DFT results

r2SCAN on HSE06 geometries predicts that a Sn–N defect pair (Sn_{Hf}–N_{i}) in monoclinic HfO2 (charge 0, spin 1/2, about C1 symmetry, nucleus: O with 3 Hf at 2.09 to 2.18 Å, 2.59 Å from the atom with the most spin) has a quadrupole coupling eQVzz/h of ¹⁷O of 1.50 MHz and a net spin on the atom (in its Voronoi cell) of 0.027 electrons.

PBEsol predicts that the band of the O-H stretch of weakly hydrogen-bonded OH bonded to Si (the higher in wavenumber of 2 such; 2 modes per cell) at the reacting site before the step Ge-O-H* + HfCl4 → Ge-O-HfCl3* + HCl (earlier: GeCl4 binds at O-H and loses Cl as HCl, then H2O replaces the grafted group's Cl with OH, releasing HCl (three times)) on (101) surface of α-cristobalite SiO2 with 4.9 Q³ silanols/nm² (1.6 nm² cell) has a mean length of the stretching bonds of 0.978 Å.